Simulation summary

Task: estimate the MACE-MPA-0 (machine-learned potential) result for Sc3Pt2Zn (P4/mmm) (remark: without LO-TO splitting).
Answer: highest optical phonon frequency at Γ 218 cm-1

Q: What does GGA-PBEsol give for hexagonal hafnium lead carbide (P6_3/mmc, no. 194) (+1.5% biaxial strain in the (0001) plane, other dimensions held) (remark: without LO-TO splitting)?
A: The highest optical phonon frequency at Γ is 578 cm-1.

Task: estimate the rVV10 result for rhombohedral H2HfTe (R-3m, no. 166) (remark: without LO-TO splitting).
Answer: highest optical phonon frequency at Γ 1234 cm-1

Q: What does HSE give for tetragonal BaMn2Sn2 (I4/mmm, no. 139) (remark: without LO-TO splitting)?
A: The highest optical phonon frequency at Γ is 187 cm-1.

Q: What does PET-OMAD-S (machine-learned potential) give for cubic H6KLuRu (F-43m, no. 216) (remark: without LO-TO splitting)?
A: The highest optical phonon frequency at Γ is 1833 cm-1.

Task: estimate the r²SCAN result for monoclinic MgPb2Se4Sn (Pm, no. 6) (remark: without LO-TO splitting).
Answer: highest optical phonon frequency at Γ 293 cm-1

Task: estimate the r2SCAN+D3(BJ) result for Ba4AgAs (P2/m) (remark: without LO-TO splitting).
Answer: highest optical phonon frequency at Γ 131 cm-1

Q: What does GGA-PBEsol give for tetragonal InRhZr4 (P4/mmm, no. 123) (remark: without LO-TO splitting)?
A: The highest optical phonon frequency at Γ is 215 cm-1.

Q: What does SevenNet-l3i5 (machine-learned potential) give for Rh3Sn (I4/mmm) (-2% biaxial strain in the (100) plane) (remark: without LO-TO splitting)?
A: The highest optical phonon frequency at Γ is 193 cm-1.

Task: estimate the r²SCAN result for CdZn7Se2Te6 (Pmm2) (-0.8% biaxial strain in the (010) plane) (remark: without LO-TO splitting).
Answer: highest optical phonon frequency at Γ 207 cm-1

Q: What does MACE-MPA-0 (machine-learned potential) give for hexagonal CuGeY (P6_3mc, no. 186) (on the lattice of YAuGe) (remark: without LO-TO splitting)?
A: The highest optical phonon frequency at Γ is 170 cm-1.

Task: estimate the GGA-PBEsol result for orthorhombic Pd2Ta (Immm, no. 71) (+3.6% biaxial strain in the (001) plane, other dimensions held) (remark: without LO-TO splitting).
Answer: highest optical phonon frequency at Γ 190 cm-1